Simulation summary

Within LAK ΔSCF on r2SCAN geometries, an In atom (with a share of the trapped electrons; neighbours O at 2.13, 2.13, 2.15 and 2.34 Å; nearest metal In at 2.92 Å; 5.3 Å from the defect) at interstitial H (charge -1; as a hydroxyl; nearest metals Zn at 2.4 Å, Ga at 2.6 Å, In at 2.6 Å, In at 2.9 Å and Zn at 3.2 Å) in amorphous InGaZnO4 (a-InGaZnO4) (remark: not checked against measurements; a learned potential made the glass; it may ionize in a larger cell; metals trap two of the electrons, and in HSE06 such forms are almost never as stable as charge +1; includes a lasting rearrangement of the glass; without the cell's charged background, about 0.2 eV higher per unit of positive charge) is found to have an In 3d binding energy relative to the average for indium in the defect-free film of -0.21 eV.